DFT results

formula, symmetry, case, theory, remark, result
amorphous In-Ga-Zn-O (In:Ga:Zn = 2:3:1), -, "Ga atom (neighbours O at 1.80, 1.87, 1.87 and 1.91 Å; nearest metal Ga at 3.13 Å), pristine structure from quench run 4", LAK ΔSCF on r2SCAN geometries, not checked against measurements; a learned potential made the glass, "Ga 2p chemical shift in binding energy, referenced to the average of all Ga sites in the defect-free film 0.37 eV"
4H-CSi, No. 186, "Au_{Si} defect, 4H polytype, charge -2, spin 1/2, on the hexagonal site of Si, about Cs symmetry, nucleus: Si with 4 C at 1.80 to 1.90 Å, 3.12 Å from the atom with the most spin, mean of 2 alike", r2SCAN on HSE06 geometries, -, N↑ − N↓ in the atom's Voronoi cell 0.005 electrons